compound & space group & method & remark & E_form [eV atom⁻¹] & measured \\
\hline
Zn2HgAsI3 & Pm & r2SCAN+SOC & - & -0.55 & - \\
Ag-Cu-Ga compound AgCuGa4 & P4/mmm & DFT-PBEsol & - & -0.05 & - \\
ZnSbSe & Pmn21 & r2SCAN+rVV10 & doubtful: it includes the strain energy of another functional's geometry & -0.19 & - \\
Ca2In & I4/mmm & optB88-vdW & - & -0.36 & - \\
Mg2Pt4Ag2B (magnesium platinum silver boride) & I4/mmm & DFT (LDA) & doubtful: it includes the strain energy of another functional's geometry & -0.49 & - \\
Hf-Rh-Ni-Zn compound HfRhNiZn & I-4m2 & SCAN & - & -0.67 & - \\
Hf2SnPtS8 (hafnium tin platinum sulfide) & P3m1 & DFT-r2SCAN & doubtful: it includes the strain energy of another functional's geometry & -1.15 & - \\
Nb-Rh-Al compound NbRhAl2 & P4/mmm & MACE-MPA-0 (machine-learned potential) & - & -0.69 & - \\
CsK4CuO2S & P4/mmm & DFT-HSE06 & - & -1.07 & - \\
LiAg2AlF6 (lithium silver aluminum fluoride) & Fm-3m & DFT-PBEsol & - & -2.37 & - \\
CdZnSi2As4 & I-4 & DFT-HSE06 & - & -0.24 & - \\
ZnAgAsO4 & Cmcm & MACE-MPA-0+D3(BJ) (machine-learned potential) & - & -1.18 & - \\
Sc3AlN (scandium aluminum nitride) & Cmmm & DFT-PBEsol & - & -1.09 & - \\
AgAlS2 (silver aluminum sulfide) & P63/mmc & DFT-r2SCAN & - & -0.88 & - \\
MgTaPt2 & Pmm2 & DFT-r2SCAN & - & -0.76 & - \\
KNaSnPbBr6 & R3 & DFT-PBEsol & - & -1.28 & - \\
SrCu3O4 & Cmmm & DFT-PBEsol & doubtful & -1.15 & - \\
Zn-Nb-Pt compound ZnNbPt2 & P4/mmm & DFT-PBEsol & - & -0.67 & - \\
Cd3Zn3S5Se & P3m1 & DFT-PBEsol & - & -0.69 & - \\
CdZr2N & R3m & DFT-PBEsol & - & -1.06 & - \\
Hf2SnN MAX phase & P63/mmc & DFT-HSE06 & - & -1.04 & - \\
BaCa3Si8 (barium calcium silicide) & R32 & r2SCAN+rVV10+SOC & - & -0.40 & - \\
wurtzite GaN & P63mc & RPA@r2SCAN & - & -0.64 & formation enthalpy = -160 kJ/mol \\
LuSc3C2Cl4 & Pm & SevenNet-l3i5+D3(BJ) (machine-learned potential) & - & -1.69 & - \\